crystal  symmetry  case  theory  remark  surface energy [J/m²]
ZnSr4Ba(101) surface  P4/mmm  11.6 Å slab  PBEsol  -  0.50
Sc2NiCu6  C2/m  (001) surface, 11.2 Å film  r²SCAN+rVV10  -  1.66
NiIr3(11-20) surface  P-6m2  5.4 Å slab  PBEsol  -  3.25
Au2Pd(11-20) surface  R-3m  4.3 Å slab  EAM (force field)  -  1.34
NbTiO4(100) surface  Pmma  7.8 Å slab  r²SCAN+D3(BJ)  doubtful: it includes the strain energy of another functional's geometry  0.63
SnMgNa2Se4(100) surface  I-4  17.2 Å slab  PET-OMAD-S (machine-learned potential)  doubtful: the cells may differ in a second way, such as a distortion that only some of them made, so their differences needn't come from the stated change  0.29
RhTeS2(11-20) surface  R-3m  10.6 Å slab  HSE06  doubtful: it includes the strain energy of another functional's geometry  0.69
AlAu2(110) surface  Fm-3m  8.5 Å slab  PET-OMAD-S (machine-learned potential)  -  0.93
PbMgSe2(11-20) surface  R3m  10.0 Å slab  r2SCAN  -  0.37
HfO2(101) surface  P42/nmc  8.8 Å slab  r²SCAN+D3(BJ)-ATM  -  1.47
AlCaSiN3(100) surface  P21  9.8 Å slab  PBEsol  -  1.58
AuCuCs2Cl6(100) surface  I4/mmm  7.1 Å slab  r²SCAN+SOC  -  0.15